Relaxed structures from a DFT study of these cases:
- C on Ga's site with added H near the interface of Si3N4 on the polar faces of GaN
- C on Ga's site near the interface of Si3N4 on the polar faces of GaN

They can include metastable forms and reference structures, such as a clean host or a free molecule. Learned potentials proposed many of the starting structures, and made any amorphous part.

A periodic cell (CGa74H21N146Si50, charge +3), relaxed in r2SCAN:
292
Lattice="11.4786 0 0 -0.4415 11.4701 0 -0.2932 -0.2245 23.9293" pbc="T T T"
H 7.184 10.296 0.022
N 10.155 1.236 0.438
N 0.027 6.627 0.541
N 9.179 4.403 0.689
N 6.985 1.967 0.802
N 3.836 2.716 0.843
N 0.755 3.567 0.839
N 6.124 4.98 0.767
N 2.167 8.856 0.815
N 10.53 9.636 0.764
N 4.296 11.094 0.786
N 1.682 0.447 0.872
N 3.049 5.774 0.903
N 8.288 7.35 0.922
N 5.256 8.079 0.892
N 7.399 10.402 1.004
Ga 8.73 2.501 1.247
Ga 10.118 7.833 1.315
Ga 0.837 10.175 1.349
Ga 9.213 10.975 1.279
Ga 0.382 1.691 1.358
Ga 5.688 3.174 1.413
Ga 10.942 4.873 1.419
Ga 4.761 6.265 1.413
Ga 1.767 7.039 1.36
Ga 6.522 0.277 1.451
Ga 3.385 0.908 1.46
Ga 2.572 4.067 1.471
Ga 7.839 5.555 1.461
Ga 3.913 9.34 1.488
Ga 6.989 8.614 1.555
N 0.35 1.744 3.338
N 8.789 2.505 3.271
N 10.961 4.831 3.343
N 1.688 7.089 3.348
N 10.094 7.836 3.284
N 0.817 10.127 3.33
N 9.204 10.944 3.267
N 6.525 0.198 3.407
N 3.47 0.948 3.411
N 5.648 3.26 3.376
N 2.565 4.001 3.412
N 7.868 5.546 3.385
N 4.808 6.315 3.384
N 3.903 9.366 3.411
N 6.992 8.611 3.465
Ga 10.518 9.646 3.874
Ga 1.677 0.454 3.963
Ga 10.082 1.237 3.968
Ga 7.007 1.997 3.96
Ga 3.898 2.734 4.033
Ga 0.796 3.514 3.997
Ga 9.204 4.264 3.982
Ga 6.096 5.027 4.022
Ga 3.021 5.804 3.978
Ga -0.059 6.601 3.993
Ga 8.339 7.331 3.995
Ga 2.119 8.863 3.996
Ga 7.446 10.427 3.983
Ga 5.217 8.083 4.053
Ga 4.341 11.157 4.059
N 10.519 9.643 5.829
N 7.008 1.983 5.936
N 9.212 4.267 5.94
N 3.015 5.807 5.945
N 1.677 0.452 5.962
N 10.095 1.212 5.955
N 3.895 2.736 5.988
N 0.802 3.518 5.957
N 6.113 5.033 5.97
N -0.075 6.594 5.962
N 8.337 7.348 5.96
N 5.208 8.1 5.993
N 2.112 8.88 5.965
N 7.459 10.41 5.958
N 4.345 11.158 6.008
Ga 10.097 7.898 6.484
Ga 0.771 10.143 6.499
Ga 9.23 10.892 6.497
Ga 6.565 0.208 6.601
Ga 3.442 0.956 6.623
Ga 0.378 1.742 6.613
Ga 8.761 2.482 6.586
Ga 5.672 3.239 6.594
Ga 2.575 4.024 6.598
Ga 10.971 4.796 6.587
Ga 7.884 5.548 6.561
Ga 4.778 6.298 6.598
Ga 1.713 7.083 6.581
Ga 6.983 8.625 6.562
Ga 3.877 9.377 6.612
N 8.801 2.431 8.542
N 5.676 3.223 8.549
N 10.982 4.869 8.54
N 7.924 5.604 8.502
N 4.787 6.29 8.545
N 1.719 7.094 8.523
N 10.188 8.28 8.537
N 6.965 8.63 8.506
N 6.612 0.158 8.566
N 3.396 0.912 8.583
N 0.392 1.752 8.584
N 2.578 4.02 8.557
N 3.802 9.367 8.556
N 0.405 10.039 8.593
N 9.507 10.626 8.571
C 10.528 9.649 8.666
Ga 9.219 4.287 9.126
Ga -0.036 6.683 9.143
Ga 8.325 7.424 9.12
Ga 5.187 8.089 9.143
Ga 10.154 1.165 9.216
Ga 7.011 1.962 9.195
Ga 3.884 2.732 9.216
Ga 0.832 3.552 9.243
Ga 6.139 5.025 9.153
Ga 3.018 5.797 9.205
Ga 2.041 8.845 9.248
Ga 7.5 10.336 9.214
Ga 4.325 11.129 9.182
Ga 1.622 0.431 9.303
N 9.204 4.341 11.043
N -0.075 6.68 11.044
N 8.375 7.406 11.016
N 10.068 1.227 11.13
N 6.153 4.998 11.101
N 5.246 8.06 11.074
N 4.294 11.098 11.109
N 7 1.964 11.155
N 3.897 2.763 11.168
N 0.826 3.546 11.23
N 3.002 5.819 11.152
N 2.117 8.867 11.184
N 7.47 10.404 11.157
N 1.713 0.424 11.251
Ga 10.959 4.894 11.636
Ga 6.495 0.157 11.713
Ga 8.783 2.561 11.692
Ga 7.889 5.638 11.691
Ga 4.805 6.26 11.701
Ga 10.106 7.968 11.738
Ga 7.006 8.6 11.704
Ga 3.923 9.293 11.745
N 10.566 9.795 11.721
Ga 0.355 1.718 11.849
Ga 5.675 3.223 11.762
Ga 1.669 7.075 11.818
Ga 3.491 0.962 11.85
Ga 2.607 4.059 11.915
Ga 9.155 11.006 11.961
Ga 0.912 10.128 12.1
H 3.723 1.105 13.429
H 0.227 1.54 13.386
N 6.117 0 13.547
N 8.949 2.944 13.546
N 10.808 5.184 13.572
N 8.087 5.773 13.617
N 5.029 6.094 13.601
N 9.985 7.734 13.632
N 6.986 8.277 13.587
N 1.409 7.128 13.745
N 4.065 8.671 13.74
N 2.966 4.279 13.813
N 5.582 3.13 13.866
N 9.025 0.009 13.964
H -0.008 4.502 13.976
N 1.618 9.819 14
H 6.559 3.373 14.078
Si 9.162 4.562 14.072
H 4.268 9.611 14.118
Si 8.386 7.412 14.167
Si 5.498 7.614 14.197
Si -0.204 6.803 14.282
Si 4.586 4.641 14.367
H 0.461 2.656 14.47
Si 2.4 8.335 14.496
H 9.33 10.975 14.5
Si 5.62 1.33 14.576
Si 6.966 11.178 14.632
Si 8.838 1.718 14.723
N 0.552 3.407 15.16
N 7.255 1.38 15.293
Si 2.164 3.924 15.287
Si 0.903 10.591 15.273
N 1.519 0.803 15.507
N 9.211 4.335 15.741
N 10.675 10.634 15.685
N 4.659 0.473 15.898
N 10.1 1.839 15.918
N 3.35 2.757 15.862
N 5.698 7.645 15.907
N 8.469 7.856 15.863
N 6.587 10.17 15.931
N -0.38 6.779 16.026
N 4.727 4.829 16.095
Si 10.613 3.46 16.184
N 2.816 8.03 16.183
Si -0.107 0.797 16.288
Si 3.019 1.173 16.27
H 9.03 5.118 16.354
N 1.962 5.265 16.414
Si 7.04 8.587 16.452
Si 9.808 7.58 16.906
Si 4.388 7.922 16.913
N 1.291 10.023 16.913
Si 5.276 10.871 16.92
Si 4.554 3.342 16.989
H 6.439 2.061 17.079
Si 3.463 5.398 17.213
Si 0.499 5.747 17.171
Si -0.363 10.192 17.309
N 4.244 9.581 17.522
N 11.076 4.206 17.625
Si 2.51 9.162 17.618
N 5.694 2.344 17.724
H 6.814 6.035 17.843
N 2.598 1.348 17.921
N 10.304 8.907 17.95
N -0.14 0.312 18.011
N 9.402 6.432 18.101
N 4.08 6.695 18.113
N 6.849 0.113 18.179
N 3.503 3.995 18.199
N 7.083 8.762 18.161
H 2.01 0.621 18.305
N 0.608 6.741 18.604
H 8.738 2.134 18.67
Si 7.93 5.981 18.8
Si 2.677 2.718 18.94
Si 7.371 10.356 18.889
N 9.644 2.199 19.128
Si 10.064 3.876 19.063
Si 5.907 1.261 19.164
N 8.365 4.422 19.349
N 2.115 8.84 19.346
Si 10.363 0.68 19.424
Si 10.57 6.508 19.386
N 8.979 10.668 19.508
Si 10.108 9.297 19.649
Si 6.507 8.124 19.727
Si 4.287 6.273 19.838
N 4.981 -0.083 19.963
N 1.313 3.02 19.975
Si 1.614 7.261 19.952
N 3.834 2.284 20.107
N 10.945 4.972 20.083
N 5.435 4.895 20.167
N 2.574 5.853 20.279
N 7.508 6.86 20.255
N 9.895 7.769 20.331
N 4.901 7.917 20.284
N 6.645 9.749 20.328
N 6.406 2.468 20.368
Si 7.125 4.028 20.445
N 2.144 0.312 20.504
Si 1.147 4.646 20.622
N -0.027 9.878 20.608
Si 1.72 10.057 20.59
Si 3.777 0.73 20.799
Si 4.899 3.361 20.759
Si 4.784 9.725 20.818
N 10.989 0.927 21.139
Si 1.13 1.586 21.058
H -0.391 10.687 21.131
Si 8.691 7.366 21.49
H 0.17 8.236 21.531
N 0.694 7.36 21.558
N 3.135 9.868 21.688
Si 7.263 10.094 21.927
N 8.361 0.285 22.149
N 7.361 4.296 22.18
N 0.784 4.823 22.33
N 8.204 8.742 22.336
N 4.511 3.633 22.414
N 9.548 6.017 22.365
N 5.53 10.142 22.416
H 7.561 0.823 22.505
N 4.076 0.935 22.475
Si 9.8 1.258 22.495
N 1.671 2.286 22.547
N 10.121 3.033 22.517
H 5.49 6.117 22.566
Si -0.164 6.228 22.651
Si 8.966 4.389 22.842
Si 5.783 4.72 22.946
Si 3.428 2.4 23.05
Si 0.377 3.345 23.044
Si 4.05 10.825 22.965
H 1.945 8.62 23.722
H 10.158 9.39 23.672
H 7.923 7.278 23.841
H 5.003 7.909 23.801

A periodic cell (CGa74H21N146Si50, charge +3), relaxed in r2SCAN:
292
Lattice="11.4786 0 0 -0.4415 11.4701 0 -0.2932 -0.2245 23.9293" pbc="T T T"
H 7.139 10.307 0.019
N 10.156 1.244 0.431
N 0.032 6.62 0.538
N 9.18 4.404 0.686
N 1.686 0.445 0.846
N 6.984 1.969 0.796
N 3.835 2.716 0.84
N 0.759 3.563 0.835
N 6.122 4.979 0.765
N 2.171 8.85 0.812
N 10.527 9.632 0.786
N 4.295 11.095 0.785
N 3.051 5.771 0.888
N 8.278 7.343 0.913
N 5.252 8.075 0.884
N 7.386 10.404 0.996
Ga 8.724 2.507 1.244
Ga 9.187 10.997 1.224
Ga 10.111 7.798 1.266
Ga 0.864 10.188 1.31
Ga 0.393 1.685 1.35
Ga 5.684 3.173 1.41
Ga 10.944 4.859 1.417
Ga 4.756 6.261 1.412
Ga 1.775 7.029 1.357
Ga 6.51 0.286 1.452
Ga 3.379 0.908 1.454
Ga 2.575 4.07 1.469
Ga 7.832 5.545 1.458
Ga 6.982 8.612 1.544
Ga 3.919 9.341 1.486
N 0.349 1.744 3.329
N 8.786 2.505 3.265
N 10.959 4.829 3.337
N 1.688 7.088 3.341
N 10.085 7.823 3.284
N 9.188 10.95 3.267
N 6.52 0.202 3.403
N 3.468 0.948 3.405
N 5.647 3.259 3.373
N 2.564 4 3.411
N 7.866 5.542 3.378
N 4.808 6.315 3.383
N 3.901 9.368 3.406
N 0.812 10.126 3.361
N 6.988 8.61 3.451
Ga 10.506 9.642 3.563
Ga 1.679 0.474 3.972
Ga 10.086 1.256 3.971
Ga 7.005 1.999 3.965
Ga 3.899 2.734 4.035
Ga 0.799 3.512 4
Ga 9.202 4.264 3.984
Ga 6.092 5.024 4.024
Ga 3.023 5.801 3.983
Ga -0.045 6.586 3.995
Ga 8.315 7.323 3.998
Ga 2.129 8.848 4.007
Ga 7.42 10.422 3.987
Ga 5.213 8.081 4.056
Ga 4.335 11.159 4.062
N 1.692 0.472 5.944
N 10.095 1.234 5.933
N 7.01 1.984 5.938
N 9.214 4.275 5.939
N 3.017 5.807 5.947
N -0.059 6.575 5.94
N 8.328 7.341 5.938
N 7.444 10.41 5.937
N 3.902 2.743 5.988
N 0.807 3.509 5.957
N 6.111 5.031 5.969
N 5.223 8.097 5.992
N 2.139 8.869 5.95
N 4.341 11.158 6.009
Ga 6.554 0.21 6.61
Ga 3.452 0.972 6.633
Ga 0.38 1.735 6.627
Ga 8.76 2.497 6.595
Ga 5.674 3.241 6.602
Ga 2.577 4.025 6.606
Ga 10.981 4.781 6.595
Ga 7.876 5.543 6.569
Ga 4.78 6.298 6.605
Ga 1.717 7.085 6.594
Ga 10.075 7.771 6.571
Ga 6.993 8.626 6.576
Ga 3.899 9.369 6.623
Ga 0.917 10.184 6.6
Ga 9.139 10.988 6.587
N 10.537 9.651 6.66
C 10.528 9.64 8.223
N 8.805 2.43 8.548
N 10.988 4.862 8.545
N 7.925 5.602 8.506
N 4.789 6.29 8.55
N 1.717 7.096 8.531
N 10.162 8.16 8.528
N 6.975 8.63 8.514
N 9.425 10.697 8.549
N 6.613 0.154 8.571
N 3.397 0.912 8.59
N 0.391 1.739 8.593
N 5.677 3.223 8.554
N 2.579 4.019 8.562
N 3.808 9.362 8.563
N 0.516 10.064 8.568
Ga 9.223 4.285 9.13
Ga 8.353 7.431 9.129
Ga 5.197 8.091 9.148
Ga 10.151 1.134 9.227
Ga 7.015 1.959 9.197
Ga 3.883 2.728 9.22
Ga 0.831 3.54 9.246
Ga 6.144 5.026 9.157
Ga 3.015 5.801 9.208
Ga -0.048 6.694 9.151
Ga 7.533 10.341 9.224
Ga 4.329 11.127 9.185
Ga 1.614 0.395 9.313
Ga 2.022 8.862 9.256
N 9.209 4.341 11.05
N 8.369 7.405 11.03
N 10.073 1.227 11.147
N 6.157 4.997 11.106
N -0.063 6.672 11.057
N 5.25 8.059 11.079
N 4.295 11.097 11.115
N 7.004 1.962 11.16
N 3.901 2.762 11.174
N 0.831 3.542 11.237
N 3.008 5.817 11.157
N 2.121 8.864 11.2
N 7.471 10.403 11.173
N 1.717 0.423 11.273
Ga 10.966 4.89 11.641
Ga 6.497 0.154 11.715
Ga 8.786 2.561 11.698
Ga 7.893 5.638 11.692
Ga 4.81 6.259 11.704
Ga 10.108 7.956 11.717
Ga 7.006 8.602 11.71
Ga 3.926 9.29 11.746
Ga 5.68 3.222 11.764
Ga 1.677 7.073 11.824
N 10.565 9.788 11.831
Ga 3.497 0.963 11.855
Ga 0.358 1.718 11.862
Ga 2.611 4.058 11.915
Ga 9.145 11.015 11.98
Ga 0.933 10.129 12.121
H 3.767 1.119 13.439
H 0.226 1.549 13.4
N 6.117 -0.004 13.55
N 8.942 2.951 13.554
N 10.812 5.185 13.58
N 8.097 5.784 13.625
N 5.041 6.093 13.605
N 9.987 7.722 13.62
N 6.985 8.284 13.597
N 4.071 8.667 13.748
N 2.969 4.285 13.818
N 1.415 7.131 13.755
N 5.584 3.132 13.867
N 9.023 0.014 13.976
H -0.006 4.502 13.985
N 1.633 9.822 14.014
H 6.561 3.368 14.082
Si 9.166 4.566 14.081
H 4.275 9.608 14.123
Si 8.383 7.425 14.172
Si 5.501 7.615 14.205
Si -0.195 6.801 14.286
Si 4.593 4.641 14.371
H 0.462 2.661 14.472
Si 2.409 8.336 14.504
H 9.328 10.981 14.51
Si 5.606 1.327 14.568
Si 6.962 11.182 14.638
Si 8.831 1.724 14.731
N 0.555 3.409 15.165
N 7.245 1.383 15.293
Si 2.167 3.929 15.292
Si 0.909 10.594 15.281
N 1.52 0.807 15.509
N 9.214 4.34 15.75
N 10.68 10.635 15.689
N 4.656 0.472 15.901
N 10.098 1.842 15.923
N 3.352 2.76 15.863
N 5.704 7.645 15.915
N 8.477 7.871 15.865
N 6.585 10.173 15.936
N -0.378 6.783 16.029
N 4.732 4.831 16.099
Si 10.615 3.462 16.189
N 2.821 8.032 16.192
Si -0.107 0.8 16.287
Si 3.02 1.176 16.272
H 9.041 5.127 16.361
N 1.966 5.27 16.416
Si 7.043 8.592 16.456
Si 9.813 7.587 16.91
Si 4.394 7.924 16.921
N 1.297 10.029 16.921
Si 5.277 10.875 16.925
Si 4.558 3.343 16.992
H 6.434 2.054 17.074
Si 3.467 5.399 17.216
Si 0.503 5.75 17.174
Si -0.358 10.197 17.314
N 4.248 9.583 17.529
N 11.081 4.211 17.628
Si 2.514 9.165 17.625
N 5.696 2.343 17.724
H 6.815 6.04 17.849
N 2.599 1.352 17.922
N -0.137 0.318 18.012
N 10.31 8.912 17.955
N 9.404 6.437 18.101
N 4.085 6.696 18.118
N 6.854 0.115 18.182
N 3.507 3.998 18.2
N 7.088 8.765 18.165
H 2.006 0.628 18.303
N 0.612 6.745 18.605
H 8.741 2.14 18.67
Si 7.933 5.987 18.804
Si 2.679 2.722 18.94
Si 7.377 10.359 18.893
N 9.647 2.204 19.129
Si 10.067 3.881 19.065
Si 5.913 1.264 19.165
Si 10.365 0.684 19.422
N 8.367 4.426 19.351
Si 10.571 6.513 19.386
N 2.119 8.842 19.352
N 8.984 10.671 19.511
Si 6.51 8.125 19.73
Si 10.114 9.301 19.655
Si 4.291 6.275 19.842
N 4.984 -0.082 19.964
N 1.314 3.024 19.971
Si 1.618 7.264 19.955
N 3.836 2.287 20.107
N 10.947 4.978 20.085
N 5.439 4.897 20.171
N 2.577 5.854 20.28
N 7.51 6.863 20.26
N 9.902 7.772 20.333
N 4.904 7.92 20.288
N 6.65 9.751 20.332
N 6.409 2.47 20.37
Si 7.126 4.032 20.444
N 2.148 0.315 20.503
Si 1.149 4.649 20.62
N -0.023 9.882 20.615
Si 1.723 10.061 20.594
Si 3.781 0.732 20.798
Si 4.902 3.362 20.759
Si 4.788 9.727 20.819
N 10.994 0.933 21.136
Si 1.135 1.591 21.056
H -0.384 10.696 21.132
Si 8.697 7.373 21.488
H 0.174 8.237 21.532
N 0.704 7.364 21.564
N 3.14 9.87 21.691
Si 7.269 10.096 21.928
N 8.365 0.287 22.15
N 7.363 4.299 22.181
N 0.789 4.826 22.328
N 8.217 8.748 22.344
N 4.513 3.635 22.413
N 9.551 6.023 22.368
N 5.536 10.145 22.42
H 7.563 0.829 22.495
N 4.08 0.938 22.475
Si 9.804 1.267 22.482
N 1.676 2.292 22.541
N 10.124 3.038 22.515
H 5.493 6.121 22.567
Si -0.159 6.227 22.641
Si 8.968 4.392 22.837
Si 5.784 4.721 22.942
Si 3.427 2.403 23.047
Si 0.384 3.347 23.04
Si 4.052 10.828 22.963
H 1.953 8.613 23.72
H 10.156 9.387 23.69
H 7.906 7.266 23.831
H 4.994 7.903 23.793

A periodic cell (CGa74H21N146Si50, charge +3), relaxed in r2SCAN:
292
Lattice="11.4786 0 0 -0.4415 11.4701 0 -0.2932 -0.2245 23.9293" pbc="T T T"
H 7.132 10.31 0.012
N 10.157 1.241 0.427
N 0.034 6.614 0.535
N 9.181 4.398 0.683
N 6.987 1.963 0.796
N 3.838 2.712 0.838
N 0.761 3.558 0.832
N 6.124 4.974 0.763
N 2.173 8.844 0.803
N 10.528 9.626 0.783
N 4.298 11.092 0.781
N 1.687 0.441 0.85
N 3.057 5.762 0.874
N 8.279 7.339 0.911
N 5.256 8.07 0.875
N 7.386 10.401 0.989
Ga 8.727 2.501 1.244
Ga 9.187 10.994 1.218
Ga 0.39 1.682 1.345
Ga 1.782 7.019 1.341
Ga 10.112 7.79 1.259
Ga 0.867 10.181 1.299
Ga 3.383 0.905 1.446
Ga 5.686 3.168 1.406
Ga 10.945 4.852 1.409
Ga 4.757 6.255 1.405
Ga 6.514 0.281 1.454
Ga 2.578 4.067 1.463
Ga 7.833 5.539 1.451
Ga 6.982 8.612 1.536
Ga 3.924 9.336 1.473
N 0.341 1.737 3.323
N 8.789 2.494 3.266
N 10.959 4.816 3.329
N 1.694 7.075 3.327
N 10.087 7.812 3.284
N 9.19 10.942 3.256
N 6.525 0.194 3.404
N 3.473 0.942 3.397
N 5.649 3.251 3.369
N 2.564 3.991 3.406
N 7.867 5.532 3.372
N 4.812 6.31 3.378
N 6.988 8.61 3.442
N 3.907 9.36 3.393
N 0.816 10.116 3.361
Ga 10.506 9.635 3.542
Ga 1.679 0.476 3.944
Ga 10.083 1.238 3.986
Ga 7.006 1.991 3.967
Ga 3.901 2.728 4.027
Ga 0.798 3.501 3.994
Ga 9.204 4.253 3.978
Ga 6.092 5.016 4.017
Ga 3.028 5.79 3.974
Ga -0.035 6.569 3.974
Ga 8.304 7.315 3.975
Ga 5.218 8.076 4.049
Ga 2.14 8.831 3.983
Ga 7.431 10.419 4
Ga 4.338 11.151 4.053
N 1.692 0.488 5.926
N 10.09 1.203 5.938
N 7.006 1.979 5.938
N 9.214 4.27 5.931
N 3.023 5.793 5.94
N -0.046 6.55 5.922
N 8.297 7.329 5.922
N 2.152 8.847 5.931
N 7.461 10.407 5.939
N 3.902 2.737 5.981
N 0.807 3.494 5.952
N 6.108 5.023 5.962
N 5.225 8.09 5.987
N 4.334 11.148 5.998
Ga 10.045 7.705 6.485
Ga 0.958 10.2 6.503
Ga 6.55 0.205 6.616
Ga 3.457 0.972 6.622
Ga 0.355 1.726 6.625
Ga 8.757 2.488 6.603
Ga 5.671 3.235 6.6
Ga 2.575 4.012 6.601
Ga 10.98 4.758 6.59
Ga 7.867 5.527 6.561
Ga 4.784 6.292 6.601
Ga 1.728 7.065 6.591
Ga 6.988 8.643 6.576
Ga 3.908 9.362 6.619
N 10.583 9.583 6.706
Ga 9.125 10.986 6.746
C 10.95 9.221 8.059
N 8.74 2.555 8.549
N 10.994 4.825 8.542
N 7.919 5.643 8.497
N 4.801 6.293 8.547
N 1.76 7.046 8.531
N 10.342 8.05 8.471
N 6.984 8.67 8.515
N 0.607 9.852 8.498
N 6.475 0.209 8.57
N 3.354 0.913 8.576
N 0.346 1.719 8.592
N 5.649 3.247 8.551
N 2.571 4 8.559
N 3.83 9.351 8.56
N 9.05 11.054 8.6
Ga 9.205 4.333 9.142
Ga 8.312 7.444 9.127
Ga 6.983 1.984 9.194
Ga 3.877 2.726 9.222
Ga 6.143 5.032 9.161
Ga 3.047 5.765 9.212
Ga 0.025 6.589 9.182
Ga 5.217 8.09 9.151
Ga 7.419 10.448 9.244
Ga 4.275 11.136 9.198
Ga 1.607 0.455 9.317
Ga 10.039 1.233 9.25
Ga 0.827 3.513 9.251
Ga 2.112 8.784 9.286
N 8.383 7.425 11.015
N 9.206 4.364 11.062
N 6.162 5.002 11.11
N -0.047 6.655 11.075
N 5.253 8.059 11.082
N 4.267 11.097 11.129
N 1.686 0.404 11.243
N 10.057 1.276 11.179
N 6.989 1.975 11.162
N 3.891 2.751 11.173
N 0.831 3.535 11.241
N 3.019 5.802 11.16
N 2.133 8.843 11.216
N 7.419 10.422 11.203
Ga 6.463 0.176 11.738
Ga 8.762 2.587 11.718
Ga 10.966 4.878 11.667
Ga 7.894 5.654 11.703
Ga 4.815 6.261 11.712
Ga 10.121 7.958 11.713
Ga 7.006 8.621 11.714
Ga 5.666 3.225 11.768
Ga 1.692 7.053 11.846
Ga 3.933 9.291 11.77
N 10.549 9.797 11.811
Ga 3.464 0.954 11.868
Ga 0.34 1.716 11.871
Ga 2.61 4.047 11.926
Ga 9.122 11.033 11.935
Ga 0.922 10.115 12.112
H 3.613 1.093 13.438
H 0.285 1.531 13.41
N 6.096 0.036 13.574
N 8.927 2.968 13.572
N 10.812 5.188 13.596
N 8.099 5.798 13.631
N 5.042 6.098 13.611
N 9.996 7.734 13.617
N 6.989 8.288 13.596
N 2.968 4.288 13.821
N 1.422 7.127 13.766
N 4.076 8.675 13.757
N 5.579 3.136 13.88
N 9.013 0.028 13.973
H -0.008 4.508 14.011
N 1.625 9.821 14.01
H 6.559 3.38 14.076
Si 9.161 4.579 14.098
H 4.279 9.614 14.139
Si 8.392 7.438 14.173
Si 5.508 7.617 14.21
Si -0.192 6.808 14.292
Si 4.587 4.649 14.378
H 0.468 2.66 14.479
Si 2.41 8.34 14.511
H 9.32 10.987 14.493
Si 5.633 1.357 14.618
Si 6.958 11.194 14.642
Si 8.837 1.729 14.738
N 0.558 3.411 15.169
N 7.26 1.394 15.323
Si 2.17 3.93 15.295
Si 0.91 10.598 15.281
N 1.524 0.81 15.516
N 10.681 10.639 15.691
N 9.216 4.35 15.765
N 4.662 0.487 15.92
N 10.105 1.848 15.926
N 3.357 2.764 15.869
N 5.709 7.649 15.919
N 8.483 7.884 15.865
N 6.583 10.179 15.935
N -0.376 6.791 16.032
N 4.73 4.839 16.104
Si 10.619 3.467 16.195
N 2.824 8.036 16.195
Si -0.103 0.803 16.291
Si 3.022 1.183 16.28
H 9.056 5.135 16.383
N 1.965 5.273 16.418
Si 7.046 8.6 16.457
Si 9.815 7.594 16.913
Si 4.397 7.929 16.924
N 1.299 10.03 16.92
Si 5.278 10.878 16.933
Si 4.559 3.351 17
H 6.448 2.076 17.09
Si 3.464 5.406 17.22
Si 0.505 5.755 17.176
Si -0.355 10.2 17.315
N 4.251 9.586 17.534
N 11.085 4.215 17.633
Si 2.517 9.168 17.627
N 5.703 2.359 17.735
H 6.816 6.045 17.848
N 2.598 1.357 17.929
N -0.136 0.319 18.014
N 10.314 8.916 17.958
N 9.404 6.441 18.1
N 4.085 6.702 18.121
N 6.859 0.12 18.185
N 3.506 4.004 18.206
N 7.091 8.77 18.165
H 2.011 0.629 18.313
N 0.613 6.749 18.608
H 8.745 2.143 18.664
Si 7.934 5.99 18.804
Si 2.678 2.728 18.943
Si 7.38 10.362 18.894
N 9.647 2.207 19.131
Si 10.069 3.884 19.068
Si 5.918 1.268 19.168
N 8.367 4.429 19.349
Si 10.367 0.687 19.423
Si 10.572 6.516 19.386
N 2.12 8.846 19.353
N 8.986 10.673 19.514
Si 6.511 8.128 19.73
Si 10.117 9.303 19.658
Si 4.291 6.279 19.843
N 4.987 -0.077 19.963
N 1.311 3.027 19.972
Si 1.619 7.267 19.957
N 3.831 2.292 20.113
N 10.945 4.981 20.088
N 5.439 4.9 20.173
N 2.578 5.857 20.282
N 7.51 6.865 20.259
N 9.903 7.774 20.334
N 4.905 7.923 20.289
N 6.652 9.753 20.332
N 6.409 2.472 20.375
Si 7.126 4.035 20.443
N 2.15 0.316 20.505
Si 1.148 4.652 20.619
N -0.021 9.884 20.621
Si 1.725 10.062 20.596
Si 3.781 0.736 20.797
Si 4.903 3.365 20.76
Si 4.79 9.729 20.818
N 10.995 0.935 21.136
Si 1.137 1.593 21.055
H -0.381 10.698 21.135
Si 8.698 7.374 21.486
H 0.175 8.237 21.534
N 0.705 7.366 21.567
N 3.142 9.871 21.692
Si 7.271 10.097 21.927
N 8.366 0.29 22.146
N 7.364 4.3 22.18
N 0.789 4.825 22.327
N 8.22 8.75 22.344
N 4.514 3.637 22.414
N 9.551 6.024 22.369
N 5.539 10.146 22.419
H 7.563 0.831 22.491
N 4.082 0.939 22.474
Si 9.804 1.268 22.478
N 1.678 2.292 22.541
N 10.125 3.038 22.513
H 5.495 6.122 22.569
Si -0.159 6.226 22.637
Si 8.969 4.391 22.835
Si 5.785 4.722 22.941
Si 3.429 2.404 23.044
Si 0.385 3.346 23.037
Si 4.056 10.829 22.96
H 1.955 8.608 23.71
H 10.152 9.378 23.688
H 7.908 7.262 23.829
H 4.999 7.894 23.784
